{"compound": "SrPbTi2O6", "space_group": "I4mm", "method": "GGA-PBE", "lattice constant a [Å]": 5.533, "lattice constant c [Å]": 8.402, "density [g/cm³]": 6.282, "mean distance to the nearest neighbour [Å]": 2.028}